InGaZnO₄ quenched into the amorphous state at 3 K ps⁻¹, O atom (bonded to 3 Ga; 2.78 Å from the defect) at interstitial H (charge -1; as a hydroxyl; nearest metals Ga at 2.4 Å, Ga at 2.5 Å, Zn at 2.5 Å, Ga at 2.6 Å and In at 2.7 Å) by r2SCAN (remark: such values missed their lab check; a learned potential made the glass; metals trap two of the electrons, and in HSE06 such forms are almost never as stable as charge +1; includes a lasting rearrangement of the glass) => electric quadrupole coupling constant C_Q of the O-17 nucleus 6.33 MHz, η_Q 0.17